Simulation summary

According to r2SCAN+rVV10, a single Bi adatom on bare CoSi2(111), ending in a Si-Co-Si trilayer has an adatom–Si bond length (shortest) at the most stable site of 2.82 Å, a Δz from the clean surface's topmost atom, at the most stable binding site of 1.58 Å, a Bader charge at the most stable site of 0.42 e and an adatom spin moment magnitude (Hirshfeld) at the preferred adsorption site of 0.00 Bohr magnetons.